Computed values

At the PBEsol level, trigonal GeSn$_{8}$C$_{3}$ in P3m1 shows a D(E) averaged from about 0.4 eV below to about 0.4 eV above E$_{F}$ of 0.394 states/eV per atom.
At the PBEsol level, rhombohedral Y$_{3}$C$_{2}$ in R$\bar{3}$m (under biaxial strain of -0.8% in the (11$\bar{2}$0) plane) shows a D(E) averaged from about 0.2 eV below to about 0.2 eV above E$_{F}$ of 0.387 states/eV per atom, a strain energy of 1.079 meV atom⁻¹ and an average in-plane stress (σ$_{xx}$ + σ$_{yy}$)/2 (tensile > 0) of -1.030 GPa.
According to r²SCAN+rVV10, monoclinic NbSn$_{2}$S$_{2}$Se$_{4}$ in C2/m has a ρ of 5.375 g/cc, an average nearest-neighbor distance of 2.587 Å, a unit-cell edge length a of 13.82 Å, a b-axis length of 3.646 Å, a c-axis lattice parameter of 8.951 Å and a ∠(a, c) of the conventional cell of 103.3 °.
According to HSE06, monoclinic NbW$_{2}$Se$_{6}$ in Cm (remark: doubtful: it includes the strain energy of another functional's geometry) has a ΔH$_{f}$ of -0.73 eV per atom.
At the r2SCAN level, monoclinic Hf$_{4}$Zn$_{2}$Sn$_{5}$ in P2/m shows a ΔH$_{f}$ of -0.17 eV per atom.
According to PET-OMAD-S (machine-learned potential), Ge9Sn in I-4 has a frequency of the lowest Γ-point optical mode (negative values denote imaginary frequencies) of 75.01 cm^-1.
At the HSE06 level, orthorhombic Sr$_{3}$Pd$_{3}$Ga$_{2}$Sn in Ima2 shows a computed band gap E$_{g}$ of 0.00 eV.
At the PET-OMat-S (machine-learned potential) level, tetragonal CoCuAl in I4mm shows a volume per atom of 11.9 A^3/atom.
According to SevenNet-l3i5 (machine-learned potential), tetragonal MgCdRh$_{8}$Zn$_{4}$Sn$_{2}$ in I4/mmm has a Hill shear modulus of 33.59 GPa, a Young's modulus (Voigt–Reuss–Hill average) of 94.54 GPa, a single-crystal elastic constant C11 of 181.2 GPa, a single-crystal elastic constant C12 of 163.1 GPa, a single-crystal elastic constant C13 of 161.4 GPa and a single-crystal elastic constant C33 of 198.4 GPa.
According to r²SCAN+D3(BJ), monoclinic C$_{31}$H$_{19}$N$_{3}$ in Cc (-1.5% biaxial (001) strain at constant perpendicular cell length) (remark: doubtful: the cell isn't fully relaxed) has a conduction-band effective mass of 5.90 m0.
According to r2SCAN, InGaAl₃Sb₅ in R3m (-3% biaxial strain in the (0001) plane) has a volume per atom of 29.2 A^3/atom.
According to r2SCAN, tetragonal Cs$_{3}$O$_{4}$F in I4/mmm has a D(E) averaged from about 0.2 eV below to about 0.2 eV above E$_{F}$ of 1.596 states/eV per atom.
At the PBEsol level, cubic Ca$_{2}$MgSO$_{6}$ in Fm$\bar{3}$m shows a conduction-band effective mass of 0.48 m0.
According to HSE06, Pb3Cd2S5 in R-3m has a ΔH$_{f}$ of -0.56 eV per atom.
According to PBEsol, cubic Ba$_{4}$Fe in Pm$\bar{3}$m has a ΔH$_{f}$ of 0.36 eV per atom.
At the r2SCAN level, cubic CdHg$_{3}$S$_{4}$ in P$\bar{4}$3m (under biaxial strain of +3% in the (110) plane) shows a volume per atom of 26.7 A^3/atom.